Calculated properties

At the DFT (PBEsol) level, CdCuAl₂ in P3̄m1 shows a mass density of 5.270 g cm⁻³, an average nearest-neighbor distance of 2.499 angstrom, a lattice parameter along the a axis of 3.998 angstrom, a cell parameter along the c axis of 5.234 angstrom and an average distance from the Cd site to its 8 nearest neighbors of 2.834 angstrom.

According to DFT-LDA, ordered Sn₀.₅Ge₀.₅O in Cmc2₁ has an average volume per atom of 15.3 Å³ per atom.

According to DFT-LDA, ordered Si₀.₅Ge₀.₅ in R3̄m has a computed minimum direct band gap of 0.734 eV.

At the DFT (PBEsol) level, LuVS₄ in I4₁/amd shows an average volume per atom of 22.4 Å³ per atom.